Simulation summary

MgBeTe2 [I-42d] | r2SCAN+U | K0: 47 GPa
Ho5Ni19P12 [P-62m] | DFT (r2SCAN) | K0: 178 GPa
zinc silicate-II | DFT (r2SCAN) | K0: 150 GPa
Li3V5O10 [P-1] | r2SCAN+U | K0: 97 GPa
cobalt titanium sulfide (CoTi2S4) [No. 12] | DFT (r2SCAN) | K0: 83 GPa
lithium lead chloride (LiPbCl3) [No. 63] | r2SCAN+rVV10 | K0: 38 GPa
sodium silver gallium oxide (NaAgGa2O4) [No. 82] | DFT (r2SCAN) | K0: 96 GPa
Ta2V2C3 [C2/m] | DFT (r2SCAN) | K0: 249 GPa
barium platinum silicide (BaPtSi) [No. 198] | DFT (r2SCAN) | K0: 81 GPa
hafnium tungsten silicide (HfWSi) [No. 62] | DFT (r2SCAN) | K0: 211 GPa
Ni-Cd compound NiCd3 [No. 136] | DFT (r2SCAN) | K0: 76 GPa
NbCo2B4 [Immm] | DFT (r2SCAN) | K0: 304 GPa
Hf2ZrN4 [Pnma] | r2SCAN+rVV10 | K0: 218 GPa
K3SiTe3 [No. 12] | DFT (r2SCAN) | K0: 16 GPa
Mg-In compound Mg2In [No. 189] | DFT (r2SCAN) | K0: 46 GPa
Sr4Bi3 [I-43d] | DFT (r2SCAN) | K0: 31 GPa
potassium manganese vanadium oxide (K2MnV2O7) [No. 113] | r2SCAN+U | K0: 39 GPa
Cd3TeSe2 [Cc] | r2SCAN+rVV10 | K0: 50 GPa
Ba2CuIrO6 [I4/m] | DFT (r2SCAN) | K0: 123 GPa
Fe-Co-Ga compound Fe5CoGa2 [No. 55] | DFT (r2SCAN) | K0: 163 GPa
Cu4ZrSe4 [P2/m] | DFT (r2SCAN) | K0: 68 GPa
Ti2ZnN MAX phase | DFT (PBEsol) | K0: 153 GPa
Si2BP [No. 122] | DFT (r2SCAN) | K0: 126 GPa
sodium actinium sulfide (NaAcS2) [No. 141] | r2SCAN+rVV10 | K0: 44 GPa